According to r2SCAN+rVV10, P63/mmc Ta3AlC2(0001) on P-4m2 InGaP2(112) [zincblende (110)] (remark: this method failed a lab check: work of separation) has a work of separation of 3.22 J m⁻².
According to r²SCAN, In in place of Ga at the interface of Pt(311) on GaN(10-10) (0.67×10¹⁴ per cm²) (remark: an idealized interface; this method failed its lab check on Si and Ge) has a bulk-to-interface segregation energy ΔE<sub>seg</sub> (GaN bulk reference) of -0.75 eV and a dopant-induced shift of the electron Schottky barrier of 0.04 eV.
At the r2SCAN+rVV10 with HSE06 band edges level, ML InSe on a Td-MoTe<sub>2</sub> electrode (remark: this method failed a lab check: a barrier's change between two contacts, against spectra) shows an electron injection barrier of 0.778 eV and a hole injection barrier of 1.634 eV.
According to r2SCAN with HSE06 band edges, NiGa on top of c-BN(001) (remark: this method failed its lab check) has an electron injection barrier of 3.37 eV and a hole injection barrier of 2.41 eV.
According to r²SCAN, largely disordered CdRe on amorphous Al2O3 with 4.5 O/nm² between them (remark: a learned potential made the glass) has a vacuum work function of the separated metal slab of 4.648 eV.
According to r2SCAN+rVV10, hexagonal C(0001) grown on monoclinic SrGa<sub>4</sub>O<sub>7</sub>(110) (remark: this method failed a lab check: work of separation) has a work of separation of 0.31 J m⁻².
According to r2SCAN+rVV10 with HSE06 band edges, the rhombohedral InSe(0001)/rhombohedral GaGeTe(0001) heterointerface has a VBM of InSe relative to GaGeTe of -0.93 eV and a CBM of InSe relative to GaGeTe of -0.61 eV.
At the r2SCAN+rVV10 level, C2/c Bi2Se3O10(110) on Fm-3m ThO2(111) shows a work of separation of 0.55 J m⁻², a minimum distance across the interface d<sub>min</sub> of 2.11 Å and an interfacial dipole energy of 0.62 eV.
At the r2SCAN+rVV10 level, rhombohedral CdCN<sub>2</sub>(01-12) grown on orthorhombic Ca<sub>2</sub>GeO<sub>4</sub>(100) shows a work of separation of 0.92 J m⁻², a minimum distance across the interface d<sub>min</sub> of 2.45 Å and an interfacial dipole energy of 2.12 eV.
According to r2SCAN+rVV10, Sb(0001) on La2SiO5(−101) (X1 oxyorthosilicate structure) has a film–substrate separation of 2.49 Å.
At the r2SCAN+rVV10 with HSE06 band edges level, a film of cubic Ta(110) on rhombohedral CaSnO<sub>3</sub>(10-14) (remark: this method failed a lab check: a barrier's change between two metals on one substrate) shows an electron injection barrier of 0.82 eV and a hole injection barrier of 3.98 eV.
At the r2SCAN with HSE06 band edges level, Zn on top of SiGe(110) shows an electron injection barrier of 0.70 eV and a hole injection barrier of 0.33 eV.
At the r2SCAN+rVV10 with HSE06 band edges level, a film of cubic PrMg<sub>2</sub>(100) on tetragonal Si<sub>3</sub>Ge(110) [diamond structure (100)] (remark: this method failed a lab check: a barrier's change between two metals on one substrate; 4f levels left out) shows an electron injection barrier of 0.42 eV and a hole injection barrier of 0.41 eV.
According to r2SCAN+rVV10 with HSE06 band edges, the trigonal La<sub>2</sub>O<sub>3</sub>(01-11)/trigonal Ge<sub>2</sub>Sb<sub>2</sub>Te<sub>5</sub>(0001) heterointerface has a VBM of La<sub>2</sub>O<sub>3</sub> relative to Ge<sub>2</sub>Sb<sub>2</sub>Te<sub>5</sub> of -1.58 eV and a CBM of La<sub>2</sub>O<sub>3</sub> relative to Ge<sub>2</sub>Sb<sub>2</sub>Te<sub>5</sub> of 3.36 eV.
At the HSE level, C substituting for As at the Al(001)/GaAs(001) interface, As-terminated (1.56×10¹⁴ atoms/cm²) (remark: an idealized interface; the same calculation in r2SCAN failed its lab check on Si and Ge) shows a bulk-to-interface segregation energy ΔE<sub>seg</sub> (GaAs bulk reference) of -0.89 eV and a dopant-induced shift of the electron Schottky barrier of 0.21 eV.
According to r2SCAN+rVV10, cubic RuAl(100) grown on monoclinic AlGa<sub>3</sub>N<sub>4</sub>(010) [wurtzite (11-20)] (remark: this method failed a lab check: work of separation) has a work of separation of 3.28 J m⁻².
According to r²SCAN, Co in place of Ni at the interface of NiSi2(111) on Si(111), type B (1.95×10¹⁴ per cm²) (remark: an idealized interface; this method failed its lab check) has a bulk-to-interface segregation energy ΔE<sub>seg</sub> (NiSi<sub>2</sub> bulk reference) of 0.77 eV.
According to HSE06+SOC, the GaAs<sub>0.75</sub>Sb<sub>0.25</sub>/AlAs heterojunction, coherently strained to (001)-oriented GaAs has a CBM of AlAs relative to GaAs<sub>0.75</sub>Sb<sub>0.25</sub> of 0.047 eV, a VBM of GaAs<sub>0.75</sub>Sb<sub>0.25</sub> relative to AlAs of 0.983 eV, a computed E<sub>g</sub>(GaAs<sub>0.75</sub>Sb<sub>0.25</sub>) of 0.941 eV and a computed E<sub>g</sub>(AlAs) of 1.971 eV.
At the r²SCAN level, Ga3Zr on amorphous HfO2 (remark: a learned potential made the glass; this method failed a lab check: effective work function on HfO₂) shows a metal gate effective work function of 3.777 eV.
At the r2SCAN+rVV10 level, ML WSi<sub>2</sub>N<sub>4</sub> on a Mg(0001) electrode shows an unrelaxed W<sub>sep</sub> of 0.212 J m⁻², a vertical separation d<sub>z</sub> at the interface of 3.858 Å, a WF of the contact of 3.888 eV and a vacuum level shift on adding the 2D layer of -0.295 eV.
According to r2SCAN with HSE06 band edges, ZrPt<sub>3</sub> on top of β-Ga<sub>2</sub>O<sub>3</sub>(100) (remark: this method failed its lab check) has an electron injection barrier of 0.14 eV and a hole injection barrier of 4.04 eV.
At the r2SCAN+rVV10 level, tetragonal SnO<sub>2</sub>(100) grown on cubic ZnAl<sub>2</sub>O<sub>4</sub>(110) shows a work of separation of 2.15 J m⁻², a minimum distance across the interface d<sub>min</sub> of 1.77 Å and an interfacial dipole energy of -0.01 eV.
According to r2SCAN+rVV10, P63/mmc InSe(0001) on P-4m2 AlGaAs2(100) [zincblende (110)] has a work of separation of 0.20 J m⁻², a minimum distance across the interface d<sub>min</sub> of 3.45 Å and an interfacial dipole energy of 0.00 eV.
At the r2SCAN+rVV10 level, rhombohedral GeSb<sub>2</sub>Te<sub>4</sub>(0001) grown on monoclinic Lu<sub>2</sub>Si<sub>2</sub>O<sub>7</sub>(010) shows a work of separation of 0.44 J m⁻², a minimum distance across the interface d<sub>min</sub> of 3.10 Å and an interfacial dipole energy of 0.24 eV.